Calculated properties

GaN:Sr,Sn (16.7 and 16.7 cat%, respectively), layered hexagonal structure with the layers fixed flat, 0 GPa, Ga32Sr8Sn8N48 quasirandom supercell, single configuration
functional: r2SCAN+rVV10
effective coordination number of N: 3.2
mean bond length of N: 1.999 Å

beta-gallia, Ca_Ga–V_Ga complex, 4-fold O-coordinated Ga site (mean distance 1.84 Å) and 6-fold O-coordinated Ga site (mean distance 2.00 Å), total magnetic moment 1 μB for q = -1 and 0 μB for q = -2
functional: HSE06
remark: one charge is never the lowest (negative U); the carrier changes its orbital on the way; the host also self-traps holes; from an extrapolated curve; such barriers missed their lab check, and real ones can be far lower
classical capture barrier from the configuration-coordinate curves (hole capture at charge -2): 0.09 eV

zinc(II) oxide (ZnO), Br_O, +1 charge state, excluding phonon scattering by free carriers, isotropic average
functional: r2SCAN + T-matrix and Boltzmann transport
remark: this method missed its lab check on dopants that give free carriers; the defect's scattering is probably a little low
threshold defect concentration (lowering the lattice thermal conductivity at 300 K by 10%): 1.2e+19 cm⁻³
threshold defect concentration (lowering the lattice thermal conductivity at 300 K by 50%): 2.1e+20 cm⁻³

gas-phase ligand exchange between InF3 and SiCl4 to form InClF2 and SiCl3F
functional: transition-state theory with Eckart tunneling on r2SCAN-D4//ωB97X-D3(BJ)
remark: not checked against measurements; part of the path wasn't followed, so the barrier may be higher; overstated, as the saddle lies below the reactants
log10 of the rate constant in cm³ molecule⁻¹ s⁻¹ (100 °C, high-pressure limit): -11.0
log10 of the rate constant in cm³ molecule⁻¹ s⁻¹ (200 °C, high-pressure limit): -11.7
log10 of the rate constant in cm³ molecule⁻¹ s⁻¹ (300 °C, high-pressure limit): -12.1
log10 of the rate constant in cm³ molecule⁻¹ s⁻¹ (400 °C, high-pressure limit): -12.4

gaseous Ga(allyl)Me2, name: (allyl)dimethylgallium
functional: G0W0@ωB97X-D3(BJ)//ωB97X-D3(BJ)
binding energy of occupied level 1 (counted from the highest, with levels of like energy grouped): 8.6 eV

F-doped Σ5 (210)[001] symmetric tilt grain boundary of bcc W, segregation site: most open W, boundary area per solute atom = 0.90 nm²
functional: r2SCAN
remark: this method missed its lab check; the solute relaxes over 1 Å off that site
segregation energy from a substitutional site in bulk W (negative if bound): -1.59 eV

Si(100)-2×1 fully covered by Br-Si-Si-Br dimers, recoil ejection of Si from the surface, Si kicked along the outward surface normal, bonded by 4 Si-Si bonds, 3.31 Å beneath the topmost atom, 1.18 nm² supercell, T = 0 K
functional: r2SCAN molecular dynamics
remark: this method missed its lab check on differences between elements' cohesive energies; it probably has to squeeze past another atom; a weaker kick sends it skimming sideways, and might free it in the end; from the kinematics of one elastic head-on hit from behind, so not a sputtering threshold
minimum He ion energy to give the threshold recoil: 39.1 eV
minimum Ne ion energy to give the threshold recoil: 17.5 eV
minimum Ar ion energy to give the threshold recoil: 17.6 eV
minimum Kr ion energy to give the threshold recoil: 22.7 eV
minimum Xe ion energy to give the threshold recoil: 29.4 eV
minimum electron energy to give the threshold recoil: 185 keV

initially bare Ge(100), with buckled dimers (p(2×2)), then modified (added HF: 3.1 per nm²), recoil ejection of GeF from the surface, kick along the outward normal to the group GeF as a whole, which has 3 Ge-Ge bonds to the surface and whose Ge lies 1.66 Å below the highest atom, 1.28 nm² cell at 0 K
functional: r2SCAN
mean length of its Ge-Ge bonds to the surface (before the kick): 2.47 Å
Ge-F bond length within the group (before the kick): 1.78 Å
total Bader charge of the group (before the kick): -0.06 e

gallium(III) nitride (GaN), B_Ga–Ca_Ga complex, charge 0, Cs symmetry, local vibrational mode: the 3rd highest of 9, mostly of atoms other than the defect's B
functional: r2SCAN
isotope shift of the harmonic wavenumber (¹⁰B in place of ¹¹B at the defect's B): 2.5 cm-1

baddeleyite-type hafnium dioxide, S_O–V_O complex, O sites with 3 Hf ligands, mean bond length 2.08 Å, and 3 Hf ligands, mean bond length 2.08 Å, net spin moment 0 μB when the charge is +2 and 1 μB when it is +1, metastable geometry at charge +1
functional: r2SCAN
remark: it has rearranged away from the named sites; the host also self-traps holes; such energies were too low in their lab check
vertical emission energy if radiative (hole capture at charge +1): 2.43 eV
vertical photoionization energy (hole release from charge +2): 4.42 eV

Si substituting for Ir in amorphous Ir45Ta55, arithmetic mean over sites
functional: r2SCAN
remark: not checked against measurements; a learned potential made the glass; only 1 site gave a value; sites were chosen for an easy hop of the host's atom
binding energy to a neighbouring Ir vacancy (positive if they attract): 0.13 eV
barrier to hop into a neighbouring Ir vacancy: 1.05 eV

bilayer of H-WSeTe (Se-W-Te from the bottom) in AbA BcB stacking, sites labeled bottom to top, uppercase for anions and lowercase for cations
functional: optB86b-vdW
remark: not checked against measurements
electrostatic potential step (vacuum above minus below): 1203.3 mV
interlayer shear mode of rigid layers: 15.0 cm-1
interlayer breathing mode of rigid layers: 23.8 cm-1

reaction Co(tmeda)Cl2(g) + 2 AlH3(N(CH3)3)(g) → Co(s) + 2 AlCl(g) + CH3N(CH3)CHCHN(CH3)CH3(g) + 2 N(CH3)3(g) + 4 H2(g), tmeda: tetramethylethylenediamine
functional: optB88-vdW//rev-vdW-DF2
remark: this method missed its lab check, putting depositions too far uphill
electronic reaction energy: 2.77 eV
reaction free energy with each gas at 1 bar (200 °C): -1.58 eV
reaction free energy with each gas at 1 bar (300 °C): -2.38 eV
reaction free energy with each gas at 1 bar (400 °C): -3.19 eV

gas-phase ligand exchange between RhCl3 and SiH(CH3)3 to form RhHCl2 and SiCl(CH3)3
functional: CCSD(T)//ωB97X-D3(BJ)
remark: not checked against measurements; a ground state's spin is unsure; a large T1 diagnostic
reaction enthalpy at 298 K: -131.8 kJ/mol

gas-phase silylation NbH3Cp2 + SiH4 → NbH2(SiH3)Cp2 + H2
functional: transition-state theory with Eckart tunneling on ωB97M-V//ωB97X-D3(BJ)
remark: not checked against measurements; a lower saddle may exist
log10 of the rate constant in cm³ molecule⁻¹ s⁻¹ (100 °C, high-pressure limit): -42.7
log10 of the rate constant in cm³ molecule⁻¹ s⁻¹ (200 °C, high-pressure limit): -36.6
log10 of the rate constant in cm³ molecule⁻¹ s⁻¹ (300 °C, high-pressure limit): -32.5
log10 of the rate constant in cm³ molecule⁻¹ s⁻¹ (400 °C, high-pressure limit): -29.5

the reaction Si3H8* → SiH3SiHSiH3* + H* on Ni/Si-terminated NiSi(111) precovered with 1.9 acac per nm², 1.54 nm² cell, acac: acetylacetonate
functional: r2SCAN+rVV10//rev-vdW-DF2
remark: not checked against measurements; an adsorbed state may be short-lived
reaction energy (each species adsorbed separately): -1.42 eV

a shorted capacitor of wurtzite AlN (0001) between Pt(111) electrodes, 8 cation planes thick, fcc Pt strained to fit the film, single domain, with 1/3 F added for each outermost cation at its top interface, polarized toward the top interface
functional: RPBE on r2SCAN+rVV10 geometries
remark: not checked against measurements; an electrode reconstructed
out-of-plane electric field in the film (negative if it opposes the polarization): -3.0 MV/cm

reaction Mo(CH2CHCH2)Cp(CO)2* → Mo(CH2CHCH2)(CO)2* + (Cp)* on Mo(321) precovered with 10.8 O per nm², surface cell area 1.67 nm²
functional: RPBE//rev-vdW-DF2
remark: an adsorbed state may be short-lived; it may split as it lands; the barrier may be far too high, as the path may not begin at the reactant's lowest pose; the layer rearranges into a higher form than its reference, and a lower one may exist; the path may rise further; only an estimate, as no saddle converged; the reactant is unbound in this method, so this means little
activation barrier from the adsorbed reactant: 3.20 eV

oxygen vacancy near the Al2O3/Si(001) interface, interface 2 (bottom Si(001) face against a-Al2O3), d = 2.3 Å into the Al2O3, site bonded to 3 Al atoms
functional: HSE06
remark: one site in one model; includes a wider rearrangement of the stack; not converged with the cell's size; a lower structure may be missing; this method missed its lab check; includes rebonding
mass-weighted displacement ΔQ between the charge states (+2/+1): 12.7 amu^½ Å

amorphous In-Ga-Zn oxide (In:Ga:Zn = 3:2:1), O atom (bonded to 2 In and 2 Zn; 3.96 Å from the defect) at interstitial H (charge -1; as a hydroxyl; nearest metals Ga at 2.4 Å, Ga at 2.5 Å, In at 2.6 Å, In at 2.9 Å and Ga at 3.3 Å)
functional: HSE06 on r2SCAN geometries
remark: such values missed their lab check; a learned potential made the glass; metals trap two of the electrons, and in HSE06 such forms are almost never as stable as charge +1; the sign means little, as η is near 1
quadrupole coupling C_Q of ¹⁷O: 2.40 MHz

freestanding ZrO2 membrane with (101) faces and 6 cation layers, derived from the tetragonal P42/nmc polymorph, orientation referred to a 3.6 × 3.6 × 5.2 Å cell, 1×2 in-plane repeat, clean slab, 2 Al replacing Zr and 1 O vacancy per 91 Å² lateral cell, dopants in the second cation plane
functional: r2SCAN on r2SCAN+rVV10 geometries
remark: not checked against measurements; includes a move of the O vacancy to the surface
solution energy (taking up corundum and giving off monoclinic ZrO2): 0.453 eV per Al
change on doping in the vacuum-level step (face near the dopants minus far face): -0.53 eV

a (001) superlattice of rock-salt MgO and ZnO, 2 and 2 cation planes in turn, stress-free, space group P4/nmm, pseudocubic axes a ≤ b, single domain at 0 K and fixed strain
functional: PBEsol
remark: not checked against measurements; r2SCAN+rVV10 misses the rise in permittivity seen in real (Be,Mg)O films
mean static permittivity: 16.2
static permittivity normal to the layers: 15.1
static permittivity along a: 16.8
static permittivity along b: 16.8
static permittivity along c: 15.1

monoclinic zirconium oxide (space group P21/c), Ag_Zr, charge -2, spin 1/2, about C1 symmetry, nucleus: Zr with 7 O at 1.99 to 2.28 Å, 3.71 Å from the atom with the most spin
functional: HSE06
remark: hardly checked against measurements for such a metal; the isotropic part is numerically unsure by about 3 MHz; the isotropic part lacks core polarization
isotropic ⁹¹Zr hyperfine coupling a: -9.57 MHz

antipolar orthorhombic (Pbca) HfO2 with Ti on 6.25% of the cation sites, clamped to the polar phase's (001) plane at +1% biaxial strain, in its own lowest orientation, one quasi-random Hf30Ti2O64 cell
functional: r2SCAN+rVV10
mean Bader charge of Ti: 2.36 e
mean Bader charge of Hf: 2.73 e
mean Bader charge of O: -1.35 e